Within r2SCAN+rVV10 on rescaled r2SCAN geometries, one C atom captured by the Ni monovacancy in Ni2Al3 [P-3m1] (remark: not checked against measurements) is found to have a log10 of the vacancies per host atom needed to trap half of the C (100 °C) of -15.7, a log10 of the vacancies per host atom needed to trap half of the C (400 °C) of -8.6 and a log10 of the vacancies per host atom needed to trap half of the C (800 °C) of -5.4.

C trapped at a vacancy of N in WN [Pm-3m] was studied in r2SCAN+rVV10 on rescaled r2SCAN geometries (remark: not checked against measurements), where its log10 of the vacancies per host atom needed to trap half of the C (100 °C) equals -16.0, its log10 of the vacancies per host atom needed to trap half of the C (400 °C) equals -9.2 and its log10 of the vacancies per host atom needed to trap half of the C (800 °C) equals -6.1.